FeVF6 (Fm-3m)
functional: PBEsol+SOC
remark: not the ground state; doubtful: the cells may be in different spin or electronic states, so their differences needn't come from the stated change
density of states within about 0.2 eV of the Fermi level: 1.545 states/eV per atom

BiNbO₄ (P2/c, monoclinic)
functional: DFT-HSE06
theoretical band gap: 3.32 eV
measured: BiNbO4 (phase not stated): band gap 2.6 eV